Calculated properties

We ran r2SCAN+rVV10 on TlCaSbI6 (P312) and found that its 6s-projected electron count per Tl site in the occupied bands is 2.0, its Tl 6s-band center vs. VBM (occupied states) is -4.13 eV, its 6p-projected electron count per Tl site in the occupied bands is 1.0, its 5s-projected electron count per Sb site in the occupied bands is 2.0, its Sb 5s-band center vs. VBM (occupied states) is -8.26 eV and its 5p-projected electron count per Sb site in the occupied bands is 2.4.

When C4H10K2O12P4Zn2 (P-1) is calculated with r2SCAN+rVV10, the calculated minimum direct band gap is 5.53 eV.

We ran r2SCAN+rVV10 on C13H16O4 (P21, no. 4) and found that its me* along a is 6.0 m_0 and its electron effective mass along b is 8.4 m_0.

When La2Ir (P42/mnm) is calculated with r²SCAN, the La 5d projected DOS at the Fermi level (states/eV per La atom) is 0.80, the La 4f projected DOS at the Fermi level (states/eV per La atom) is 0.074 and the Ir 5d projected DOS at the Fermi level (states/eV per Ir atom) is 0.10.

We ran r²SCAN on MgAuGa (Pnma, no. 62) and found that its average Bader volume of Mg is 6.4 Å^3, its average Bader volume of Au is 30.4 Å^3 and its average Bader volume of Ga is 17.3 Å^3.

We ran r²SCAN on Pa2AsON (P3m1, no. 156) and found that its real relative permittivity (n² − k²) at 633 nm is 12 and its imaginary part of the relative permittivity at 633 nm is 5.2.

We ran r2SCAN+rVV10 on CuSe6Br2 (P-1, no. 2) and found that its average Bader volume of Cu is 12.8 Å^3, its average Bader volume of Se is 26.0 Å^3 and its average Bader volume of Br is 31.9 Å^3.

When LaRhPtP (P4/nmm, no. 129) is calculated with r²SCAN, the imaginary part of the interband dielectric function at 3 eV is 14 and the imaginary part of the interband dielectric function at 5 eV is 9.2.

We ran r2SCAN+U+rVV10 shifted to the HSE06 gap on LiTl3Co2Cl8 (P-3m1, no. 164) and found that its direct absorption onset at α = 1 μm⁻¹ is 4.31 eV, its calculated energy difference ΔE (absorption onset minus band gap) is 0.08 eV, its direct absorption onset at α = 10 μm⁻¹ is 4.85 eV, its α at 589 nm (direct transitions only) is 0.00 per μm and its photovoltaic efficiency limit of a 0.5 μm film from direct optical transitions is 0.0 %.

When CsCaBiCl6 (P312) is calculated with r2SCAN shifted to the HSE06 gap + SOC, the direct absorption onset at α = 1 μm⁻¹ is 3.91 eV, the calculated energy difference ΔE (absorption onset minus band gap) is 0.02 eV, the direct absorption onset at α = 10 μm⁻¹ is 3.95 eV, the α at 589 nm (direct transitions only) is 0.00 per μm and the photovoltaic efficiency limit of a 0.5 μm film from direct optical transitions is 0.1 %.

When Ca2Rh4IrB4 (Fmmm, no. 69) is calculated with r²SCAN, the imaginary part of the interband dielectric function at 3 eV is 12 and the imaginary part of the interband dielectric function at 5 eV is 7.1.

When La3ScO6 (Cmc21, no. 36) is calculated with r²SCAN, the K0 is 117 GPa.

We ran HSE06 on AcCoN3 (C2/m) and found that its calculated band-gap energy is 1.60 eV.

When C10H16N4O9Pb (P-1) is calculated with r2SCAN+rVV10, the electric field gradient Vzz at Pb is -5.45 ×10²¹ V/m² and the EFG asymmetry (Pb) is 0.50.

We ran r²SCAN on Y4CuZn2Ga (R-3m) and found that its unscreened Drude plasma frequency ħω_p is 3.81 eV, its energy of the lowest plasmon mode is 12.95 eV, its αs (opaque sample) is 48 %, its daylight transmittance of a 10 nm film is 26 %, its spectral width of the hyperbolic regime is 0.00 eV and its average interband dielectric loss factor ε″ over the 800–2500 nm band is 14.

When BaNi2In5 (Immm, no. 71) is calculated with r²SCAN, the resistivity–mean free path product along the worst axis is 27.4 ×10⁻¹⁶ Ω m².